Simulation summary

Calculations on tetragonal AgPd5Cd2 [I4/mmm] with PBEsol+SOC yield a DOS within ~0.2 eV of EF of 0.634 states/eV per atom.
Calculations on rhombohedral InGeP [R3m] with r²SCAN yield a DOS within ~0.2 eV of EF of 0.290 states/eV per atom and an avg. Fermi velocity vF of 7.973 10⁵ m/s.
Calculations on trigonal ordered Zr1.5Ti0.5CSn [P3m1] (+3.6% [11-20] uniaxial strain, lateral dimensions fixed) with mTASK yield a DOS within ~0.2 eV of EF of 0.380 states/eV per atom.
Calculations on orthorhombic Ti3NbMn4 [Pmmm] ([010], [100] shear strain component = +6.75%) with v2-sregTM yield a DOS within ~0.2 eV of EF of 0.991 states/eV per atom.
With r²SCAN, we obtain for tetragonal Sn4ZnTe5 [I4] a DOS within ~0.2 eV of EF of 0.118 states/eV per atom.
With GGA-PBEsol, we obtain for tetragonal TiFe3Cd2 [P4/mmm] (cell parameters taken from TiFe3Al2) a DOS within ~0.2 eV of EF of 0.799 states/eV per atom, a spin polarization near EF of -45.99 % and a maximum local spin moment of 2.001 μ_B.
With r²SCAN, we obtain for tetragonal PbZnS2 [P4/mmm] a DOS within ~0.2 eV of EF of 0.171 states/eV per atom and an avg. Fermi velocity vF of 7.566 10⁵ m/s.
With MVS, we obtain for VReS4 [Cm] (at 4 GPa) a DOS within ~0.2 eV of EF of 0.342 states/eV per atom.
With TM, we obtain for rhombohedral BaLa2Ir [R-3m] a DOS within ~0.2 eV of EF of 0.950 states/eV per atom.
With r2SCAN+D3(BJ), we obtain for In2CAt2 [P-3m1] a DOS within ~0.2 eV of EF of 0.310 states/eV per atom.
Calculations on tetragonal LiZr2Mo [P4/mmm] with AM05 yield a DOS within ~0.2 eV of EF of 1.184 states/eV per atom and an avg. Fermi velocity vF of 2.713 10⁵ m/s.
With HSE, we obtain for Ta3Ni [Pm-3n] a DOS within ~0.2 eV of EF of 0.665 states/eV per atom.
With GGA-PBEsol, we obtain for orthorhombic CaYAg2Ga4 [Amm2] (-1.5% axial strain in the [100] direction) a DOS within ~0.2 eV of EF of 0.308 states/eV per atom, an energy relative to the unstrained structure of 1.582 meV per atom and a σ_uniaxial (tensile > 0) of -1.567 GPa.
Calculations on tetragonal Ca2Ni4AgSn3 [P-4m2] with GGA-PBEsol yield a DOS within ~0.2 eV of EF of 0.649 states/eV per atom.
Calculations on Ti4C5 [I4/m] (on the lattice of Ti4N5) with r²SCAN yield a DOS within ~0.2 eV of EF of 0.344 states/eV per atom.
With LAK, we obtain for Mo3Ir2 [P4/mmm] a DOS within ~0.2 eV of EF of 0.444 states/eV per atom.
Calculations on WCo7 [Fm-3m] with BEEF-vdW yield a DOS within ~0.2 eV of EF of 0.961 states/eV per atom, a spin polarization near EF of -73.98 % and a maximum local spin moment of 1.979 μ_B.
Calculations on cubic LuPt7 [Fm-3m] with GGA-PBEsol (remark: doubtful) yield a DOS within ~0.2 eV of EF of 1.005 states/eV per atom.
With PBEsol+SOC, we obtain for cubic plutonium antimonide [Pm-3m] a DOS within ~0.2 eV of EF of 2.837 states/eV per atom, a maximum local spin moment of 4.835 μ_B and a largest single-atom μ_orb (magnitude) of 2.564 μ_B. As measured, PuSb (Fm-3m) has an ordered moment of 0.63 μB (for Pu).
With DFT-LDA, we obtain for ScTe [P63/mmc] a DOS within ~0.2 eV of EF of 0.531 states/eV per atom.
With WC, we obtain for rhombohedral Ir3Zn4 [R-3m] a DOS within ~0.2 eV of EF of 0.672 states/eV per atom.
Calculations on trigonal Hf2TaS5Te [P3m1] with HSE06+D3(BJ) yield a DOS within ~0.2 eV of EF of 0.288 states/eV per atom.
With GGA-PBEsol, we obtain for Ti3Ru2Pt [P4/mmm] (on the lattice of Sc3Ru2Pt) a DOS within ~0.2 eV of EF of 1.028 states/eV per atom.
Calculations on WRu8 [I4/mmm] (+3% shear strain between [001] and [110]) with HSE yield a DOS within ~0.2 eV of EF of 0.832 states/eV per atom, an energy relative to the unstrained structure of 9.300 meV per atom and a shear stress of 7.374 GPa.